Simulation summary

PdAu₂Sn (F4̄3m) was studied in r2SCAN, where its density of states N(E) averaged over approximately EF ± 0.2 eV equals 0.349 states/eV per atom and its mean carrier speed at the Fermi energy equals 9.133 10⁵ m/s. Al₂Cu (I4/mmm) (under 6 GPa pressure) was studied in r2SCAN, where its density of states N(E) averaged over approximately EF ± 0.2 eV equals 0.349 states/eV per atom.